DFT results

formula & space group & theory & volume [Å³ per atom] \\
\hline
Cu2BeSnTe4 & I-4 & r2SCAN+rVV10 & 26.6 \\